First-principles data

[harmonic transition-state theory on RPBE//rev-vdW-DF2] the reaction CH2CHCHCHO* → CH2CHCHCO* + H* on Ru(0001): lg(k_fwd/s⁻¹) at 200 °C = 11.0, lg(k_fwd/s⁻¹) at 300 °C = 11.4, lg(k_fwd/s⁻¹) at 400 °C = 11.6, 300 °C reverse rate constant per site at unit coverages, log10(k/s⁻¹) = 7.9